DFT results

PBEsol run on monoclinic SrCaLa2Ag2S6 (No. 6) finished: E_f = -1.7 eV/atom
WC run on tetragonal Pd-Ni-Au compound Pd6NiAu (No. 123), spins ferromagnetic (remark: doubtful: it includes the strain energy of another functional's geometry) finished: E_f = 0.0 eV/atom
PBEsol run on FeCuAs2O6 (R3) finished: E_f = -1.0 eV/atom
PBEsol run on cubic palladium germanide Pd7Ge (No. 225) finished: E_f = -0.2 eV/atom
r²SCAN+rVV10 run on monoclinic Bi4SeSTe4 (No. 6) (remark: doubtful: it includes the strain energy of another functional's geometry) finished: E_f = -0.3 eV/atom
LDA run on cubic cesium gallium chloride CsGaCl3 (No. 221), started as Pm-3m finished: E_f = -1.6 eV/atom
HSE06 run on triclinic Cd5S2Se2Te (No. 1) (remark: doubtful: it includes the strain energy of another functional's geometry) finished: E_f = -0.6 eV/atom
r²SCAN+D3(BJ) run on C18H10O4 (P-1) finished: E_f = -0.2 eV/atom